DFT results

r2SCAN+rVV10 with HSE06 band edges gives MoSi2-type TaNi2(001) deposited on SnSe(010) [Cmcm] (remark: this method failed a lab check: a barrier's change between two metals on one substrate) an n-type Schottky barrier height of 0.0164 eV and a p-type Schottky barrier height of 0.473 eV.

r2SCAN+rVV10 predicts that CsCl-type HoHg(110)/cubic TiC(100) has a separation work of 2.35 J/m^2, a shortest distance across the interface of 2.34 angstrom and a contact potential difference V_CPD of -0.813 eV.